Simulation summary

When In2AlN3 (Cmc21) is calculated with DD-RSH-CAM with spin-orbit coupling, the calculated band gap is 2.35 eV.
When SrPoO3 (Pnma) is calculated with DFT-r2SCAN, the ΔEf is -1.96 eV/atom.
When Ac1 Sc14 Te15 (P63/mcm, hexagonal) is calculated with r2SCAN+rVV10, the cell volume per atom is 26.3 A^3/atom.
We ran DFT-PBEsol on As6 Cr7 Fe1 S2 Ti2 (P-1, triclinic) and found that its calculated band gap is 0.00 eV.
When Co3 Li3 O7 Ta1 (R3, rhombohedral) is calculated with DFT-HSE06, the cell volume per atom is 9.4 A^3/atom.
When C2 Hf1 Mo1 (R3m, rhombohedral) is calculated with DFT-r2SCAN, the cell volume per atom is 11.4 A^3/atom.
When TlLaSe2 (R-3m) is calculated with r2SCAN+rVV10, the shallow-acceptor binding energy (hydrogenic effective-mass model) is 16.2 meV, the acceptor Bohr radius is 22.6 Å, the Eb (hydrogenic donor) is 75.3 meV, the donor Bohr radius is 5.2 Å and the static relative permittivity εr screening a point charge is 19.6.
We ran DFT-HSE06 on Be2 S3 Se1 Zn2 (P21, monoclinic) and found that its calculated band gap is 4.34 eV.
We ran r2SCAN+rVV10 on RbScTe2O8 (P2/c) and found that its shear elastic modulus is 40 GPa and its modulus of elasticity is 103 GPa.
When Ba3 Hf1 O5 (P4/ncc, tetragonal) is calculated with DFT-r2SCAN, the density is 6.32 g cm⁻³, the decomposition energy ΔEd (compound minus competing phases) is 123 meV per atom and the cohesive energy (E_coh) is 6.12 eV/atom.
When In1 S3 Se1 Sm1 Sr1 (Pnma, orthorhombic) is calculated with r2SCAN+rVV10, the bulk modulus B0 is 46 GPa.
When Lu1 O3 Ti1 (R-3, rhombohedral) is calculated with DFT-r2SCAN, the density is 7.48 g cm⁻³, the decomposition energy ΔEd (compound minus competing phases) is 101 meV per atom and the cohesive energy (E_coh) is 6.93 eV/atom.
We ran a learned potential, on a structure that the potential relaxed and DFT didn't on KCd3C2 (Immm) and found that its volume of the MLFF-optimized structure without DFT optimization is 22.04 A^3/atom, its E_f (MLIP energy and geometry, not DFT-relaxed) is -0.002 eV/atom and its machine-learned force field energy above the hull of competing phases (MLFF-optimised geometry, not optimised by DFT) is 60 meV per atom.
When the (0001) surface of CaAuSb (P63/mmc) is calculated with DFT-r2SCAN, the WF is 1.84 eV.
We ran DFT-r2SCAN on B16 Ga4 Hf2 Mg2 Sc5 (P-6m2, hexagonal) and found that its density is 5.42 g cm⁻³, its decomposition energy ΔEd (compound minus competing phases) is 28 meV per atom, its cohesive energy (E_coh) is 5.77 eV/atom and its electronic density of states at the Fermi level N(EF) is 0.22 per eV per atom.
When Cl1 Cu1 Mg1 S9 Zn8 (Pmc21, orthorhombic) is calculated with r2SCAN+rVV10, the net spin moment is 0.00 Bohr magnetons per atom.